First-principles data

[MACE-MPA-0+D3(BJ) (machine-learned potential)] ordered In0.5Ga1.5O3 (No. 146): formation enthalpy = -1.99 eV/atom
[PBE] rock-salt barium monotelluride, neutral carbon in an interstitial position (C_i), 32 atoms/cell: displacement d_max of the most displaced host atom = 0.427 Å
[PBE] PtPd, (100) slab, around 9 Å thick, {111} surface in the parent cubic setting, substitutional Au on the outermost Pd sites: electron work function = 5.54 eV
[PET-OMat-S+D3(BJ) (machine-learned potential)] AlIn3P2As2 (No. 6): formation enthalpy = -0.23 eV/atom